Calculated properties

Within r2SCAN, CoPtNi [Imm2, no. 44] is found to have a density of electronic states g(E) within roughly 0.2 eV on either side of the Fermi level of 0.749 states/eV per atom, an avg. Fermi velocity v_F of 3.767 10⁵ m/s, a degree of spin polarisation around E_F of -62.43 %, a Hill-averaged shear modulus G_H of 97.74 GPa, a Hill Young's modulus E_H of 256.6 GPa and a largest on-site spin moment of 2.105 μ_B.
Ag3TiRh4 [P4/mmm] was studied in BEEF-vdW, where its density of electronic states g(E) within roughly 0.2 eV on either side of the Fermi level equals 1.357 states/eV per atom.
WTi4C5 [I4/m, no. 87] was studied in r2SCAN, where its density of electronic states g(E) within roughly 0.2 eV on either side of the Fermi level equals 0.263 states/eV per atom.
CdPtAl5 [P4/mmm, no. 123] was studied in LDA, where its density of electronic states g(E) within roughly 0.2 eV on either side of the Fermi level equals 0.400 states/eV per atom.
Within TM, In3PAs2 [I4/mmm, no. 139] is found to have a density of electronic states g(E) within roughly 0.2 eV on either side of the Fermi level of 0.528 states/eV per atom.
CdGeN2 [I-4m2, no. 119] was studied in LDA, where its density of electronic states g(E) within roughly 0.2 eV on either side of the Fermi level equals 0.101 states/eV per atom.
PdF3 [R-3c, no. 167] (+1.8% shear strain between [1-100] and [11-20]) was studied in HSE06, where its density of electronic states g(E) within roughly 0.2 eV on either side of the Fermi level equals 0.349 states/eV per atom.
Ca2Pd3Ga [R-3m, no. 166] was studied in r2SCAN, where its density of electronic states g(E) within roughly 0.2 eV on either side of the Fermi level equals 0.397 states/eV per atom.